Computed values

Formula & Symmetry & System & Functional & Remark & Result \\
\hline
CoSi$_{2}$(111) (bare, Si-Co-Si termination) & - & surface Si atom (bonded to H, 3 Co and 3 Si; 0.1 Å below the adsorbate-free surface's top heavy atom) beside reacted SiH2(NHtBu)2 (split into C8H21N2Si (on Co and Si) and H (on Co and Si)), coverage 0.91 per nm² & RPBE ΔSCF on r²SCAN+rVV10 geometries & its lab check passed, but had no case like this; other products may be lower & BE(Si 2p3/2) relative to the Fermi edge with single-line experimental calibration 99.21 eV; E$_{B}$(Si 2p3/2) − E$_{B}$(substrate Si 2p3/2) -0.29 eV \\
SiGe (F-43m) with Ga on 3.12% of the Si sites (7.3×10²⁰ cm⁻³) & - & ordered alloy, periodic array of neutral dopants, at the undoped r2SCAN lattice, no spin-orbit coupling & HSE06 on r²SCAN geometries & not checked against measurements & energy of the VBM above the Fermi level for the undoped host at the same hole concentration, assuming rigid bands 0.291 eV; density of states at the Fermi energy for a rigid-band model of the pristine host with equal hole density 4e+21 per eV per cm³ \\
Al-doped m-ZrO$_{2}$ (P21/c), 6.25 cat% Al, with 1.56% compensating O vacancies & - & clamped to the polar phase's (001) plane at +1% biaxial strain, in its own lowest orientation, one quasi-random Zr30Al2O63 cell & r²SCAN+rVV10 & - & mean q$_{B}$(Al) 2.59 e; mean q$_{B}$(Zr) 2.68 e; mean q$_{B}$(O) -1.36 e \\
regular O atom near the a-HfO$_{2}$/a-In$_{3}$GaZn$_{2}$O$_{8}$ interface & - & 0.4 Å into the amorphous HfO2 from interface 1, total charge +1, reaction: O-H → H on another O, sought towards the channel's middle & DFT (r2SCAN) & one path at one site in one model; the start is hardly a minimum; not checked against measurements & forward reaction barrier 0.01 eV; energy of the final state relative to the initial state -0.34 eV \\
InGaZnO$_{4}$ in the amorphous phase & - & Zn atom (bonded to 4 O; to 3 O without the defect; 2.28 Å from the defect) at interstitial H (charge -1; as a hydroxyl; nearest metals Zn at 2.3 Å, Zn at 2.5 Å, Ga at 2.6 Å, Zn at 2.6 Å and Ga at 2.7 Å) & HSE06 on r²SCAN geometries & such values missed their lab check; a learned potential made the glass; metals trap two of the electrons, and in HSE06 such forms are almost never as stable as charge +1 & C_Q(⁶⁷Zn) 9.9 MHz \\
diamond cubic Si & Fd-3m & vacancy of Si next to interstitial H, charge -1, C3v symmetry, local vibrational mode: the highest of 2, mainly a stretch of Si-H & RPBE at r²SCAN's lattice & the ground state's spin is unsure & harmonic wavenumber for a supercell of 64 lattice sites with single-k-point sampling 2015 cm⁻¹ \\
regular Al-Sn bond near the interface of amorphous Al2O3 on SnO(001) & - & 0.7 Å into the SnO from interface 1, total charge 0, reaction: Al-Sn + H2 → Al-H + H-Sn & RPBE & one path at one site in one model; not checked against measurements & ΔE$_{TS}$ vs. neutral site + H$_{2}$(g) 3.11 eV; E$_{FS}$ relative to neutral site + H$_{2}$(g) 3.03 eV \\
SiOCN glass (H atomic fraction 11%, model stoichiometry Si$_{40}$O$_{40}$N$_{18}$C$_{10}$H$_{14}$) & - & reaction Si-C + NH3 → Si-NH2 + H-C of one molecule with one Si-C bond, at one 1.98 Å bond picked for a low transition state and for a low product, with the attacked Si bonded to 2 O, 1 N and 1 C, and the leaving C to 2 H and 2 Si at angles of 97°, 109° and 140° to the bond & PBE0-D3(BJ) on r²SCAN+rVV10 geometries & barely checked against measurements; the glass is a bond-switching model; other bonds change too; probably about 0.2 eV too low, to judge by coupled cluster on molecules; includes the molecule's move from another atom, where it may react more easily & reaction barrier measured from the molecule's most stable state beside the bond 0.55 eV \\
a-In-Zn-O (cation ratio In:Zn = 1:1) & - & O atom (bonded to 3 In and 1 Zn; 2.76 Å from the defect) at interstitial H (charge +1; as a hydroxyl; nearest metals In at 2.5 Å, In at 2.6 Å, In at 2.9 Å, In at 3.2 Å and Zn at 3.2 Å) & DFT (r2SCAN) & not checked against measurements; a learned potential made the glass; includes a lasting rearrangement of the glass; without the cell's charged background, about 0.2 eV higher per unit of positive charge; with the core hole its sign may differ & O 1s XPS binding energy shift (initial-state approximation) referenced to the mean of all O sites in the defect-free film 0.01 eV; initial-state O 1s core-level binding energy shift relative to the same atom in the defect-free structure 0.10 eV \\
gaseous GaCl2(NH3) & - & name: amminedichlorogallium & B2GP-PLYP-D3(BJ)//ωB97X-D3(BJ) & not checked against measurements & vertical ionization potential 7.95 eV; adiabatic ionisation energy 6.61 eV; EA_vert 1.36 eV; adiabatic electron affinity for forming the anion as weakly bound fragments 2.36 eV; anion VDE (anion is a weakly bound complex of fragments) 3.89 eV \\
4H-SiC & - & boron at an interstitial site, net spin 1 μB at charge +2 and 0 μB at charge +1 & hybrid DFT (HSE06) & other motions may carry the capture; such barriers missed their lab check, and real ones can be far lower & Marcus barrier for electron capture in charge state +2 0.61 eV \\
gas-phase dissociative electron attachment e⁻ + SiMe3(iPr) → SiMe2(iPr)⁻ + CH3 & - & - & PBE0-D3(BJ)//ωB97X-D3(BJ) & not checked against measurements & thermodynamic threshold energy at 0 K 2.95 eV \\
fluorine at the coincidence-lattice interface between the (001) faces of Mo and TiN & - & one solute atom per 0.79 nm², matched at 8:9 surface cells, rotated by 45°, TiN strained by -0.7% and -0.7% & DFT (r2SCAN) & not checked against measurements; an idealized interface, with no sites tried inside the TiN & ΔE$_{seg}$ (free surface) for a solute moving from a bulk Mo substitutional site onto the TiN fracture surface, negative if bound -5.69 eV \\
amorphous oxide with a metal composition of In:Ga:Zn = 2:2:1 & - & O atom (of a hydroxyl; neighbours Ga at 1.92 Å (which has 5 O), Zn at 2.00 Å (4 O); H at 0.995 Å; 1.0 Å from the defect) at interstitial H (charge +1; as a hydroxyl; nearest metals Ga at 2.3 Å, Zn at 2.5 Å, Zn at 2.9 Å, In at 3.0 Å and In at 3.1 Å), 1 eV broadening, energy scale calibrated to ZnO's measured peak & r²SCAN with half a core hole & such values missed their lab check; a learned potential made the glass & O K-edge XANES onset energy at σ = 0.25 Mb 534.28 eV; centroid energy of the O K-edge absorption spectrum between 528 and 548 eV 539.99 eV; 1st peak energy in O K-XANES (of 2 peaks) 537.9 eV; energy of the 2nd of 2 maxima in the oxygen K-edge X-ray absorption spectrum 540.4 eV \\
borophosphosilicate glass with three B and two P to 14 Si (modelled as Si28B6P4O75) & - & one NO molecule, at one cell's lowest site, centred 2.89 Å from the nearest atom of the undisturbed glass, closest contact N to O 2.78 Å, at rest & r²SCAN+rVV10 & the glass is a bond-switching model; the search can miss sites where the gas takes an electron or reacts & molecular Bader charge -0.01 e; spin population on the molecule normalised to that of the free molecule 0.97; intramolecular bond length 1.165 angstrom; maximum atomic displacement of the glass 0.09 angstrom; energy cost of deforming the glass 0.01 eV \\
o-HfO$_{2}$ & Pca2$_{1}$ & complex of a vacant oxygen site and nitrogen substituting for oxygen, in its lowest form at each charge & DFT (r2SCAN) & not checked against measurements & Ω$_{rel}$ at q = 0 0.6 Å³ \\
In$_{2}$O$_{3}$ in the amorphous phase & - & O atom (bonded to 3 In; 3.10 Å from the defect) at an O vacancy (charge +2; the missing O was bonded to 4 In; nearest metals In at 2.1 Å, In at 2.2 Å, In at 2.3 Å, In at 2.7 Å and In at 3.5 Å) & LAK on r²SCAN geometries & such values missed their lab check; a learned potential made the glass; the structure isn't a minimum in HSE06; includes a lasting rearrangement of the glass & oxygen-17 quadrupolar coupling C_Q 4.66 MHz \\
wurtzite BeO & - & carbon substituting for beryllium & hybrid DFT (HSE06) & - & shortest C–O bond length, q = +2 1.41 angstrom; distance of the C atom from the lattice site, charge +2 0.00 angstrom; shortest C–O bond length, q = 0 1.45 angstrom; distance of the C atom from the lattice site, charge 0 0.88 angstrom; shortest C–O bond length, q = -2 1.26 angstrom; distance of the C atom from the lattice site, charge -2 1.72 angstrom \\
gaseous Ru(OH)3 & - & name: trihydroxoruthenium & r²SCAN-D4//ωB97X-D3(BJ) & not checked against measurements & vertical ionization potential 8.36 eV; adiabatic ionisation energy 8.15 eV; EA_vert 1.02 eV \\
amorphous oxide with a metal composition of In:Ga:Zn = 1:3:6 & - & Ga atom (neighbours O at 1.82, 1.82 and 1.82 Å; nearest metal Zn at 2.97 Å; 1.83 Å from the defect) with the most spin in its sphere at an O vacancy (charge +1; the missing O was bonded to 1 Ga and 3 Zn; nearest metals Ga at 1.8 Å, Zn at 1.9 Å, Zn at 2.3 Å, Zn at 2.7 Å and Zn at 3.0 Å) & HSE06 on r²SCAN geometries & not checked against measurements; a learned potential made the glass; this method's Ga and In couplings were 30 to 70% too small in two measured radicals; the isotropic part lacks core polarization; this form is never the stable one in HSE06 & isotropic component of the ⁶⁹Ga hyperfine coupling tensor 1082 MHz; smallest-magnitude principal value of the ⁶⁹Ga hyperfine tensor 1020 MHz; ⁶⁹Ga hyperfine coupling A$_{yy}$ (intermediate-magnitude principal value) 1022 MHz; largest-magnitude principal value of the ⁶⁹Ga hyperfine tensor 1203 MHz \\
bare (110) face of RuAl & - & C atom (bonded to 2 H, and to 2 Ru and Al of the surface) of intact adsorbed CH2, coverage 1.00 per nm² & r²SCAN ΔSCF on r²SCAN+rVV10 geometries & not checked against measurements & C 1s binding energy shift relative to C bonded to 4 H in gas-phase CH$_{4}$, with the work function of the adsorbate-free surface added -3.00 eV; C 1s binding-energy shift excluding final-state relaxation, with the pre-adsorption surface work function added (reference: C bonded to 4 H in gas-phase CH$_{4}$) 1.66 eV; C 1s binding-energy shift due to final-state effects, relative to carbon bonded to 4 hydrogen atoms in gaseous CH$_{4}$, after adding the work function of the surface without adsorbates -4.66 eV \\
one excess La atom in hydrogenated a-Si with 10% H & - & Fermi level at mid-gap & HSE06 on r²SCAN geometries & not checked against measurements; a learned potential made the glass & most stable charge state 1 e \\
amorphous oxide with a metal composition of In:Ga:Zn = 4:1:1 & - & O atom (bonded to 3 In at 2.06 to 2.11 Å), defect-free, quenched sample 3 & r²SCAN with semicore states & such values missed their lab check; a learned potential made the glass & oxygen-17 quadrupolar coupling C_Q 4.45 MHz \\
Ni(CO)$_{4}$ on the Al/Ni-terminated (110) surface of NiAl at an initial CO coverage of 4.3 nm⁻² & - & 0.94 nm² cell & RPBE//rev-vdW-DF2 & the same calculation in rev-vdW-DF2 missed its lab check on clean surfaces; an adsorbed state may be short-lived; it may split as it lands & E$_{ad}$ (negative = bound) 1.13 eV; ΔΔE_ads vs. clean surface (positive = weaker binding) 0.50 eV \\